Calculated properties

formula	symmetry	case	functional	result
Sr2MgMn2Sb2O2	I4/mmm	-	r²SCAN	density 5.42 g/cm³; energy above competing phases 25 meV/atom; cohesive energy 4.18 eV/atom
CoUAs2	P4/nmm, no. 129	-	r²SCAN	formation energy -0.71 eV/atom
Bi4Au3La3	I-43d, no. 220	-	PBE	volume 28.5 Å³/atom
SrLuCuSe3	Cmcm	-	HSE06	calculated least direct gap 2.16 eV
Sr2Mn2SbAs3	Pmn21	-	r²SCAN+rVV10	magnetic moment 0.00 μB/atom
PdTlBr3	Pbam, no. 55	-	r²SCAN+rVV10	magnetic moment 0.00 μB/atom
HfTlO2F	Pnma, no. 62	-	HSE06	calculated least direct gap 2.79 eV
InTiO3	R-3	no spin	r²SCAN+U	density 3.75 g/cm³
Ca2SeS	R-3m, no. 166	-	HSE06	calculated band gap 3.05 eV
Ga5Zn3Ba4	P-6m2, no. 187	-	r²SCAN	density 5.28 g/cm³; energy above competing phases 31 meV/atom; cohesive energy 2.66 eV/atom; states at Fermi level 0.56 per eV per atom
Rb2SiTe3	C2/m	-	HSE06	calculated least direct gap 1.75 eV
AlCrVTi	F-43m, no. 216	-	r²SCAN+rVV10	volume 15.0 Å³/atom